Calculated properties

Pd5FeTe [P4/mmm, tetragonal] by r2SCAN meta-GGA -> magnetic moment 0.0 μB per atom
Cu3RhLa2Ge4 [P-4m2, tetragonal] by r2SCAN meta-GGA -> shortest Cu–Ge bond length 2.46 Å, shortest Rh–Ge bond length 2.49 Å, shortest La–Cu bond length 3.26 Å
BaPtAg2 [R3m] by r2SCAN meta-GGA -> average partial charge on barium by Bader partitioning 1.32 e, average partial charge on platinum by Bader partitioning -0.94 e, average partial charge on silver by Bader partitioning -0.19 e
TaMn [Pm-3m] by r2SCAN meta-GGA -> modulus of rigidity (G) 129 GPa, Young's modulus 332 GPa, Poisson's coefficient ν 0.28, mass density 13.9 g/cc, modulus of hydrostatic compression 254 GPa, A^U 0.49
Y2WRu5B2 [P4/mbm] by r2SCAN meta-GGA -> average Bader volume of Y 12.7 Å3, average Bader volume of W 15.3 Å3, average Bader volume of Ru 16.9 Å3, average Bader volume of B 8.4 Å3
C13H17NO2S [P-1, triclinic] by r2SCAN+rVV10 -> E above hull 155 meV/atom, cohesion energy 4.70 eV atom⁻¹, mass density 1.37 g/cc
Tutton salt Tl2Mg(SO4)2·6H2O by r2SCAN meta-GGA -> per-atom electron population of the occupied Tl(6s) states 2.0, centroid of the occupied Tl 6s PDOS (E_VBM = 0) -2.22 eV, per-atom electron population of the occupied Tl(6p) states 0.4, centroid of the occupied Tl 6p PDOS (E_VBM = 0) -2.89 eV, per-atom electron population of the occupied H(1s) states 0.4, centroid of the occupied H 1s PDOS (E_VBM = 0) -6.99 eV
ZrTe2 [P63mc] by r2SCAN+rVV10 -> L* 63, a* 16, CIELAB b* (+ yellow, − blue) 12, C* value in CIELAB color space 20
MgNiP4O12 [C2/c] by r2SCAN+U -> volume 12 A^3/atom
Co2MnNb [P4/mmm, tetragonal] by r2SCAN meta-GGA -> shortest Mn–Co bond length 2.58 Å, shortest Nb–Co bond length 2.58 Å
NaLiFePO4F [Pnma, orthorhombic] by r2SCAN+U -> average electron effective mass 15.00 m₀
Rh5Sc2Ge [Pbam, orthorhombic] by r2SCAN meta-GGA -> maximum ρλ over the transport axes 26.2 ×10⁻¹⁶ Ω m²